First-principles data

When octafluorocyclobutane adsorbed on bare NiAl(110) (1.08 intact molecules per nm²) is calculated with rev-vdW-DF2 (remark: the same calculation in r2SCAN+rVV10 missed its lab check), the ΔE_ads (negative means binding) is -0.26 eV. When GaMe3 adsorbed on Si0.5Ge0.5(100), with OH on each dimer's Si and H on its Ge, on alternate sides of the row (0.82 intact molecules per nm²) is calculated with HSE06-D3//r2SCAN+rVV10 (remark: not checked against measurements; one random arrangement of the alloy), the ΔE_ads (negative means binding) is -1.04 eV. We ran ωB97M-V//r2SCAN+rVV10 on SF6 adsorbed on silicon (100)-(2×1) with one NH2 and one H on every dimer, the NH2 groups lined up on the same side of the row (0.85 intact molecules per nm²) (remark: not checked against measurements; at best metastable, as a reacted form is lower in r2SCAN+rVV10) and found that its ΔE_ads (negative means binding) is -0.23 eV. When SiH(NMe2)3 adsorbed on bare θ-TaN(0001), ending in Ta (1.12 intact molecules per nm²) is calculated with r2SCAN+rVV10 (remark: this method missed its lab check; the surface is metastable, as it has a lower form; at best metastable, as a reacted form is lower in r2SCAN+rVV10), the ΔE_ads (negative means binding) is -2.47 eV. We ran rev-vdW-DF2 on TiF3 on the Si-terminated (021) facet of TiSi2 in the C49 structure (axis convention a < c < b) (remark: this method missed its lab check; the surface itself rearranges) and found that its binding energy to the surface (negative if bound) is -2.37 eV and its reaction energy of formation from solid titanium, gaseous HF and gaseous H2 is -5.57 eV. When SiH2Br2(ads) on HfSi(210) (Si-term., b < c < a) is calculated with optB88-vdW//rev-vdW-DF2 (remark: the same calculation in rev-vdW-DF2 missed its lab check; some starts fell apart, so it may be short-lived), the binding energy to the surface (negative if bound) is -2.01 eV and the ΔE_f (vs. HBr(g), SiH4(g), H2(g)) is -3.57 eV. We ran rev-vdW-DF2//r2SCAN+rVV10 on SiH4 on amorphous HfO2 with 6.7 OH/nm² (0.84 intact molecules per nm²) (remark: not checked against measurements; one small patch, and a learned potential made the glass) and found that its ΔE_ads (negative means binding) is -0.33 eV. We ran rev-vdW-DF2//r2SCAN+rVV10 on SiH2Cl2 adsorbed on fluorinated anatase TiO2(101), with 5.2 terminal F and 5.2 bridging F per nm² (coverage 0.86 per nm², intact) (remark: not checked against measurements) and found that its ΔE_ads (negative means binding) is -0.27 eV.